Cl6 Lu1 Rb3 [R-3] by WC (remark: doubtful) -> hole effective mass m_h* harmonically averaged over directions 4.648 m_0
In2GaAl3N6 [P31m] by DFT-PBEsol -> hole effective mass m_h* harmonically averaged over directions 0.484 m_0, G_H 86.93 GPa, polycrystalline Young's modulus (Hill) 223.5 GPa, single-crystal elastic constant C11 295.5 GPa, single-crystal elastic constant C12 119.6 GPa
InGa4P4Sb [R3m] by DFT-r2SCAN (remark: doubtful: the gap is so narrow that the bands may be inverted) -> hole effective mass m_h* harmonically averaged over directions 0.181 m_0
Ag3 Br4 Cu1 [P-43m] by GFN1-xTB (tight binding) -> hole effective mass m_h* harmonically averaged over directions 2.578 m_0, G_H 6.49 GPa, polycrystalline Young's modulus (Hill) 18.49 GPa, highest Γ-point phonon frequency of the simulation cell 175.0 cm^-1, excess enthalpy over a mechanical mixture of F-43m CuBr and F-43m AgBr -13.45 meV atom⁻¹, isotropic Poisson ratio (VRH) 0.424
Cs3RbAuBr3 [Amm2] by r²SCAN+D4 -> hole effective mass m_h* harmonically averaged over directions 3.356 m_0, highest Γ-point phonon frequency of the simulation cell 87.53 cm^-1, excess enthalpy over a mechanical mixture of Cmmm Cs4AuBr3 and Cmmm Rb4AuBr3 4.311 meV atom⁻¹
CaBeAsH [P3m1] by DFT-r2SCAN -> hole effective mass m_h* harmonically averaged over directions 0.536 m_0
H4 K1 N1 S4 W1 [I-4] by optPBE-vdW (remark: doubtful) -> hole effective mass m_h* harmonically averaged over directions 2.594 m_0
NaBaHgSb [F-43m] by DFT-PBEsol -> hole effective mass m_h* harmonically averaged over directions 1.394 m_0, G_H 12.33 GPa, polycrystalline Young's modulus (Hill) 32.45 GPa, single-crystal elastic constant C11 49.43 GPa, single-crystal elastic constant C12 19.34 GPa
B1 N4 Sb1 Si1 [R3] by DFT-r2SCAN -> hole effective mass m_h* harmonically averaged over directions 1.547 m_0
Ga2B4As3Sb3 [P3m1] by TASK -> hole effective mass m_h* harmonically averaged over directions 0.175 m_0
lithium hexafluorosilicate [P-31m] by optB86b-vdW (remark: doubtful) -> hole effective mass m_h* harmonically averaged over directions 6.640 m_0
B6 N1 P5 [P-62m] by rVV10 -> hole effective mass m_h* harmonically averaged over directions 0.221 m_0, highest Γ-point phonon frequency of the simulation cell 1070 cm^-1
ordered Mg0.5Cd0.5O [I-42d] by MGGAC -> hole effective mass m_h* harmonically averaged over directions 1.112 m_0
ordered SiS0.5Te1.5 [Cm] by vdW-DF2 -> hole effective mass m_h* harmonically averaged over directions 1.690 m_0, highest Γ-point phonon frequency of the simulation cell 464.5 cm^-1
Ga4PAsSb2 [Pmm2] by DFT (LDA) (remark: doubtful: the gap is so narrow that the bands may be inverted) -> hole effective mass m_h* harmonically averaged over directions 0.049 m_0
Ba1 Hf2 O6 Pb1 [Imm2] by MS-B86bl (remark: doubtful) -> hole effective mass m_h* harmonically averaged over directions 1.189 m_0
Al4 As2 Ga1 P3 [R3m] by DFT (LDA) -> hole effective mass m_h* harmonically averaged over directions 0.264 m_0
Al1 K1 S2 [Ama2] by DFT (LDA) (remark: doubtful) -> hole effective mass m_h* harmonically averaged over directions 1.794 m_0
ScInN2 [R-3m] by DFT-PBEsol -> hole effective mass m_h* harmonically averaged over directions 0.409 m_0, G_H 121.1 GPa, polycrystalline Young's modulus (Hill) 301.3 GPa, single-crystal elastic constant C11 382.1 GPa, single-crystal elastic constant C12 112.0 GPa
Al1 Ga2 N4 Sc1 [P-4m2] by rSCAN -> hole effective mass m_h* harmonically averaged over directions 0.907 m_0
Ge2 Pt1 S3 Se3 [Cm] by r²SCAN-L -> hole effective mass m_h* harmonically averaged over directions 0.484 m_0
Ti2CN4 [P-3m1] by SCAN+rVV10 -> hole effective mass m_h* harmonically averaged over directions 1.101 m_0
K1 Li1 O1 [I4/mmm] by AK13 (remark: doubtful) -> hole effective mass m_h* harmonically averaged over directions 5.111 m_0
Cd1 F6 Ga1 In1 [P312] by DFT-PBEsol -> hole effective mass m_h* harmonically averaged over directions 1.288 m_0, G_H 10.29 GPa, polycrystalline Young's modulus (Hill) 28.09 GPa, single-crystal elastic constant C11 73.36 GPa, single-crystal elastic constant C12 51.97 GPa
CdInGaSe2Te2 [C2] by DFT (LDA) -> hole effective mass m_h* harmonically averaged over directions 0.159 m_0, excess enthalpy over a mechanical mixture of C2 CdGa2Se2Te2 and C2 CdIn2Se2Te2 3.768 meV atom⁻¹
Lu2NbPO8 [P-42m] by DFT-PBEsol (remark: doubtful) -> hole effective mass m_h* harmonically averaged over directions 2.354 m_0
Al3 As6 Ga5 Sb2 [Amm2] by DFT-PBEsol (remark: doubtful) -> hole effective mass m_h* harmonically averaged over directions 0.107 m_0
Au2 Br3 Cs6 I1 [C2] by DFT-PBEsol (remark: doubtful) -> hole effective mass m_h* harmonically averaged over directions 1.515 m_0
Bi1 F5 Na2 O1 [I4mm] by DFT-PBEsol (remark: doubtful) -> hole effective mass m_h* harmonically averaged over directions 5.139 m_0
Al3 As5 Ga1 Sc1 [Imm2] by DFT-PBEsol -> hole effective mass m_h* harmonically averaged over directions 0.465 m_0, G_H 13.82 GPa, polycrystalline Young's modulus (Hill) 38.85 GPa, isotropic Poisson ratio (VRH) 0.405, polycrystalline longitudinal sound velocity 4.664 km s⁻¹
Al3 N1 P2 [Imm2] by DFT-r2SCAN -> hole effective mass m_h* harmonically averaged over directions 0.496 m_0
Al2 Ca1 Ge2 O8 [P-3] by SCAN+rVV10 (remark: doubtful) -> hole effective mass m_h* harmonically averaged over directions 5.060 m_0